the aqueous conversion of [Ni(OH)2(H2O)4] (octahedral, triplet) to [Ni(OH)2(H2O)2] (square planar, triplet), balanced by liquid water
functional: LC-ωPBE-D3(BJ)/SMD//B3LYP-D4 with no outer waters
remark: not checked against measurements
standard Gibbs energy change at 25 °C: -2.6 kJ/mol